First-principles data

1. wurtzite-derived Zn2PN3: AFQMC on cohesion (against r2SCAN) AFQMC correction to the cohesive energy 0.02 eV/atom
2. tetragonal SnIn2ZnP4 (space group I-42m, tetragonal): AFQMC on cohesion (against r2SCAN) AFQMC correction to the cohesive energy 0.10 eV/atom
3. tetragonal Y2O2Te (space group I4/mmm, tetragonal): AFQMC on cohesion (against r2SCAN) AFQMC correction to the cohesive energy 0.11 eV/atom
4. CsRbSe3 (space group Cmc21): AFQMC on cohesion (against r2SCAN+rVV10) AFQMC correction to the cohesive energy -0.08 eV/atom